Computed values

[RPBE] pseudomorphic Ir/V(110) (remark: the same calculation in r2SCAN+rVV10 missed its lab check on wetting): energy cost per film atom of growing monolayer 1 from strain-free bulk metal (negative when wetting is favoured) = -0.68 eV, energy change per atom on transferring metal from its unstrained bulk to monolayer 2 = 0.60 eV, energy change per atom on transferring metal from its unstrained bulk to monolayer 3 = 0.39 eV, surface energy change Δγ at 1 ML, with the film metal referenced to its bulk = -1.68 J/m^2, binding energy per atom of the first monolayer relative to free atoms (positive = bound) = 7.21 eV, energy change per atom on swapping the first monolayer with the substrate's outermost layer = 0.41 eV
[RPBE] pseudomorphic Ni/Cu(110) (remark: the same calculation in r2SCAN+rVV10 missed its lab check on wetting): energy cost per film atom of growing monolayer 1 from strain-free bulk metal (negative when wetting is favoured) = 0.48 eV, energy change per atom on transferring metal from its unstrained bulk to monolayer 2 = -0.03 eV, energy change per atom on transferring metal from its unstrained bulk to monolayer 3 = 0.04 eV, surface energy change Δγ at 1 ML, with the film metal referenced to its bulk = 0.81 J/m^2, binding energy per atom of the first monolayer relative to free atoms (positive = bound) = 3.65 eV, energy change per atom on swapping the first monolayer with the substrate's outermost layer = -0.32 eV